orthorhombic Pb3In2ThNa2 (space group Imm2), (0 0 1) slab by r²SCAN+rVV10 -> specific surface energy 0.55 J/m^2
monoclinic ordered Ni2Ge0.5Si0.5 (space group P21/m), (1 0 1) slab, spin-unpolarized by r2SCAN meta-GGA -> specific surface energy 1.71 J/m^2
orthorhombic Al4La2O9 (space group Pbam), (1 2 1) slab by r2SCAN meta-GGA -> specific surface energy 1.18 J/m^2
AlHf2N MAX phase (space group P63/mmc), (10-12) slab by r2SCAN meta-GGA -> specific surface energy 1.99 J/m^2
cubic V2SiO4 (space group Fd-3m), (1 0 0) slab by r²SCAN+U (remark: may be polar) -> specific surface energy 1.73 J/m^2
cubic AlPtSi (space group F-43m), (1 1 1) slab by r2SCAN meta-GGA -> specific surface energy 1.29 J/m^2
rhombohedral Nb2Ti3Sr4O15 (space group R-3m), (11-26) slab by r2SCAN meta-GGA (remark: perhaps lowered by a distortion) -> specific surface energy 1.27 J/m^2
hexagonal ordered Ge0.25Si0.75C (space group P63mc), (20-21) slab by r²SCAN+rVV10 (remark: may be polar) -> specific surface energy 3.54 J/m^2